We ran RPBE-D3//r2SCAN+rVV10 on W(CO)6 adsorbed on GaN(0001) with OH on 3/4 of the top Ga atoms and H2O on the remaining 1/4 (not dissociated, surface concentration 0.95E14 cm-2) (remark: not checked against measurements; the slab has an unscreened polarization field; the surface is metastable, as it has a lower form) and found that its binding energy to the surface (negative if bound) is -0.38 eV. When H2(ads) on (CH3)3CN-precovered Mo(321) with a (CH3)3CN areal density of 3.0 × 10^14 cm⁻² (surface cell area 1.67 nm²) is calculated with rev-vdW-DF2 (remark: this method missed its lab check on clean surfaces; the layer rearranges into a higher form than its reference, and a lower one may exist; an adsorbed state may be short-lived; it may split as it lands; the layer has a lower arrangement that the search missed; the search may have missed a lower arrangement of the layer), the ΔE_ads (negative for stable adsorption) is -0.20 eV.